ordered Cd0.4Hg0.2Mg0.4S0.8Se0.2 (space group No. 44) by SevenNet-l3i5 (machine-learned potential) (remark: doubtful: the cell and its end members may not have kept one structure) → energy of mixing from Cd3Mg2S4Se and Hg3Mg2S4Se in the Imm2 structure -0.992 meV/atom
CdHg2Mg2S4Se (space group Imm2) by DFT (r2SCAN) (remark: doubtful: the cell and its end members may not have kept one structure) → energy of mixing from Cd3Mg2S4Se and Hg3Mg2S4Se in the Imm2 structure 5.261 meV/atom